Calculated properties

Ge on Al's site next to interstitial N in wurtzite AlN in P63mc (charge -2, atom: Al with 5 N at 1.85 to 2.03 Å, 2.0 Å from the defect) was studied in r2SCAN ΔSCF (remark: such values missed their lab check, which had only other elements), where its Al 2p core-level shift (CLS) referenced to the ideal bulk crystal equals -1.37 eV, its initial-state Al 2p binding-energy shift with respect to the pristine crystal equals -1.27 eV and its ΔE_B(Al 2p) due to final-state effects (vs. the pristine host) equals -0.10 eV.
Within PBEsol ΔSCF on HSE06 geometries, an Al atom (bonded to 3 O at 1.74 to 1.85 Å and 1 Al at 2.65 Å; 1.6 Å from the defect's centre; 4.6 Å into the amorphous Al2O3 from the interface at the Ga face (0001) of GaN) at an O vacancy (charge 0; 4.8 Å into the amorphous Al2O3 from the interface at the Ga face (0001) of GaN) in a stack of GaN(0001) with an overlayer of Al2O3 (remark: atoms' shifts narrowly missed their lab check; one small model of the interface; the glass has partly ordered; the frozen core made Al's shifts 12% off in test molecules) is found to have an Al 2p binding energy shift with respect to the same atom without the defect of -0.66 eV, an initial-state part of the defect-induced Al 2p BE shift (same atom, with vs. without the defect) of -0.13 eV and a final-state term of ΔE_B(Al 2p) relative to the same atom in the defect-free model of -0.53 eV.
An Al atom (bonded to 4 O at 1.73 to 1.81 Å; 3.1 Å from the defect's centre; 0.9 Å into the amorphous InGaZn4O7 from the interface) at an O vacancy with added 2 H (charge +4; 1.6 Å into the amorphous Al2O3 from the interface) in a stack of bilayer of a-Al2O3 on top of a-InGaZn4O7 was studied in HSE06 ΔSCF (remark: atoms' shifts narrowly missed their lab check; one small model of the interface; includes a wider rearrangement of the stack; atoms move off their sites; the passivant doesn't stay bonded at the defect; the frozen core made Al's shifts 12% off in test molecules; includes this model's interface dipole), where its Al 2p chemical shift from the average binding energy in the bulk-like region of the amorphous Al2O3 in the absence of the defect equals 1.18 eV.
An Al atom (bonded to 5 O at 1.82 to 2.06 Å; 2.3 Å from the defect's centre; 5.5 Å into the amorphous Al2O3 from the interface) at an O vacancy (charge +2; 4.2 Å into the amorphous Al2O3 from the interface) in a stack of bilayer of a-Al2O3 on top of a-In3GaZn2O8 was studied in PBEsol ΔSCF on HSE06 geometries (remark: atoms' shifts narrowly missed their lab check; one small model of the interface; includes a wider rearrangement of the stack; the frozen core made Al's shifts 12% off in test molecules), where its Al 2p chemical shift from the average binding energy in the bulk-like region of the amorphous Al2O3 in the absence of the defect equals 0.89 eV, its Al 2p initial-state shift with respect to the average binding energy in the interior of the amorphous Al2O3 without the defect equals 0.81 eV and its final-state contribution to the Al 2p core-level shift relative to the mean line inside defect-free amorphous Al2O3 equals 0.08 eV.